[r²SCAN on r²SCAN+rVV10 geometries] adsorbate-free Ge(100) with buckled Ge-Ge dimers in a p(2×2) arrangement, surface Ge atom (bonded to 3 Ge, and to C of the adsorbate; 0.4 Å below the adsorbate-free surface's top heavy atom) beside the adsorbed product of the step InMe3 → InMe2* + Me*, coverage 0.78 × 10¹⁴ cm⁻² (remark: the product may have lower forms): Bader effective charge of germanium in the ground state = 0.42 e, QTAIM charge of Ge in the presence of the core hole, including the hole's charge = 0.10 e
[r²SCAN on r²SCAN+rVV10 geometries] Si0.5Ge0.5(100) passivated with OH on the Si end and H on the Ge end of every dimer, switching sides from one dimer to the next in the row, surface Ge atom (bonded to H and 3 Ge; 2.8 Å below the adsorbate-free surface's top heavy atom) beside reacted F2 (split into 2 × F (on Si)), coverage 0.82 × 10¹⁴ cm⁻² (remark: one random arrangement of the alloy; other products may be lower): Bader effective charge of germanium in the ground state = 0.27 e, QTAIM charge of Ge in the presence of the core hole, including the hole's charge = -0.02 e
[r2SCAN meta-GGA] α-quartz germania, Ti_Ge defect, charge 0, atom: Ge with 4 O at 1.74 to 1.76 Å, 3.2 Å from the defect: ground-state partial charge on germanium from Bader analysis = 2.52 e, defect-induced change in the Bader charge on germanium = 0.00 e